Calculated properties

crystal; space group; system; functional; remark; result
Ni4ZrTi2Sb4; I-42m; -; r2SCAN; -; mean atomic volume 18.9 Å^3/atom
SnMgBeSiP4; I-4; -; PET-MAD-S 1.6 (machine-learned potential); -; bulk modulus B 72 GPa
RuSrTeO6; P312; 10 GPa; HSE06; -; largest local magnetic moment (spin contribution) 1.312 μB
ordered Sc0.5Al0.5N; Pmmn; uniaxial [100] strain of -1.5%; r2SCAN; -; "strain-induced change in total energy 3.598 meV/atom; uniaxial stress σ (positive in tension) -7.659 GPa"
ordered Hf0.25Zr0.75Au2; Immm; -; PET-OMAD-S (machine-learned potential); -; mean atomic volume 18.1 Å^3/atom
Au2Pt3; P-3m1; ε_biax = +2% in the (11-20) plane; r2SCAN; -; "a-axis lattice constant 2.824 Å; lattice parameter c 12.17 Å; ρ_calc 19.72 g cm⁻³; average nearest-neighbor distance 2.744 Å; shortest bond length from Pt to its first coordination sphere 2.744 Å; maximum first-shell bond length around platinum 2.944 Å"
AgSr2O2I; R-3m; -; PBEsol; -; bulk modulus B 50 GPa
ZrCo2Ge2; I4/mmm; ε_biax = -0.8% in the (110) plane; r2SCAN; -; "density of states N(E) averaged over approximately E_F ± 0.2 eV 0.532 states/eV per atom; strain-induced change in total energy 2.020 meV/atom; average in-plane normal stress (+ tensile, − compressive) -2.914 GPa"
AlCu2Rh; P4/mmm; -; PET-OMAD-S (machine-learned potential); -; "Hill shear modulus 76.96 GPa; Hill-averaged Young's modulus 200.7 GPa; Hill-averaged Poisson ratio 0.303; speed of sound (longitudinal, polycrystalline) 5.622 km s⁻¹; S-wave velocity of the polycrystalline material 2.986 km s⁻¹; Debye characteristic temperature from elastic data 429.7 K"
Pt3Pd; I4/mmm; -; HSE06; -; mean atomic volume 15.0 Å^3/atom
Au; Fm-3m; +3% biaxial strain in the (111) plane; r2SCAN; -; "ρλ perpendicular to the c-axis 8.715 10⁻¹⁶ Ω m²; c-axis resistivity–mean free path product 8.403 10⁻¹⁶ Ω m²; average in-plane normal stress (+ tensile, − compressive) 2.884 GPa"
Cu2AuMg3; P-3m1; -; TASK; -; density of states N(E) averaged over approximately E_F ± 0.2 eV 0.265 states/eV per atom
ordered In0.25Ga0.75Sb; Pmm2; -; r2SCAN+SOC; doubtful: it includes the strain energy of another functional's geometry; ΔE_f -0.23 eV/atom
InGa3BNP4; Cm; -; HSE06; -; mean atomic volume 17.4 Å^3/atom
TiSn3S7Te; P3m1; -; rVV10; -; ΔE_f -0.64 eV/atom
CoAuK2O4; Pm; -; r2SCAN; -; mean atomic volume 18.3 Å^3/atom
Zr3N2; R-3m; at 3 GPa; HSE06; doubtful: the average over energy may be far from the value at the Fermi level itself, and can even change the other way; density of states N(E) averaged over approximately E_F ± 0.2 eV 0.294 states/eV per atom
ScGd3O; Pm-3m; ε_biax = +2.4% in the (001) plane; r2SCAN; "not the ground state; without LO-TO splitting"; highest phonon wavenumber at q = 0 (without LO–TO splitting) 281 1/cm
ZrTi2C; P6_3/mmc; -; HSE06; without LO-TO splitting; highest phonon wavenumber at q = 0 (without LO–TO splitting) 633 1/cm
LuGe2TaO8; I-4; -; PBEsol; -; mean atomic volume 10.3 Å^3/atom
AlInZnSe4; I-4; -; PBEsol; -; bulk modulus B 37 GPa
AgInBr2I2; P1; -; GW (G0W0@r2SCAN); -; calculated bandgap energy 3.94 eV
CuCa; Cmcm; -; LDA; without LO-TO splitting; highest phonon wavenumber at q = 0 (without LO–TO splitting) 216 1/cm
L12 Rh3Ta; -; uniaxial [001] strain of +2.4%; r2SCAN; without LO-TO splitting; highest phonon wavenumber at q = 0 (without LO–TO splitting) 226 1/cm